overall reaction WCl5(g) + (5/2) HCHO(g) = W(s) + (5/2) CO(g) + 5 HCl(g) by r²SCAN+rVV10//rev-vdW-DF2 (remark: this method missed its lab check, putting depositions too far uphill) → electronic reaction energy 1.91 eV, reaction free energy with each gas at 1 bar (200 °C) -1.01 eV, reaction free energy with each gas at 1 bar (300 °C) -1.53 eV, reaction free energy with each gas at 1 bar (400 °C) -2.05 eV